First-principles data

With r2SCAN-D4/SMD//B3LYP-D4, we obtain for the wet-chemical oxidation of SiGe by aqueous H2O2 as modeled at the Si-Si bond of the Si(GeH3)2(OH)-SiH3 cluster (3 further explicit waters, etchant at 1 mol/L, an alternative to the lowest path found, multistep oxidation) (remark: this method missed its lab check) a maximum Gibbs energy rise from the reactants or any minimum to a later transition state at 25 °C of 69.9 kJ/mol.

With HSE06 on r2SCAN geometries, we obtain for an O atom (bonded to 2 In and 1 Zn at 1.90 to 2.16 Å) in amorphous InGaZnO4 of low density (5.53 g/cm³) (defect-free, quenched sample 4) (remark: such values missed their lab check; a learned potential made the glass) a C_Q(¹⁷O) of 5.14 MHz.